Calculated properties

| formula | symmetry | system | functional | remark | result |
|---|---|---|---|---|---|
| Al2CuTi3 | No. 10 | (001) surface plane, 6.8 Å thick layer | rev-vdW-DF2 | - | workfunction 4.3 eV |
| InAg2BaSe4 | No. 121 | - | DFT-PBEsol | - | mean atomic volume 26 Å³ per atom |
| Ta2Si | I4/mcm | V substituting for Si, 1 in 8 | hybrid DFT (HSE06) | - | DOS within ~0.4 eV of E_F 0.468 states/eV per atom |
| stannite SnCdCu2Te4 | - | Co_{Cu} center, on 1 of 8 sublattice sites | hybrid DFT (HSE06) | doubtful: the moment doesn't fit the electron count, so bands are partly filled on this k-mesh | theoretical largest spacing between adjacent energy levels near the Fermi level 0.652 eV; theoretical HOMO-LUMO gap 0.000 eV; net spin magnetic moment per cell 2.75 μ_B; largest atomic spin magnetic moment 2.530 μ_B |
| FeTaZr2 | No. 99 | - | hybrid DFT (HSE06) | doubtful: it includes the strain energy of another functional's geometry | ΔH_f 0.1 eV/atom |
| W3NbS2Se6 | No. 44 | Ga_{W} center (next to 6 Se), on 1 of 6 sublattice sites | SG4 | doubtful: it includes the strain energy of another functional's geometry | ΔE_sub 3.8 eV |
| Hg2Zn3S5 | Imm2 | - | DFT (LDA) | doubtful: it includes the strain energy of another functional's geometry | ΔH_f -0.6 eV/atom |
| Zn3AuIr2 | No. 123 | - | DFT-PBEsol | - | bulk modulus B_0 198 GPa |